Calculations on Li7Si2 (space group P-3m1) with hybrid DFT (HSE06) yield a formation energy of -0.2 eV/atom. With r2SCAN+rVV10, we obtain for Tl2IBr (space group R-3m) a bulk modulus of 20 GPa.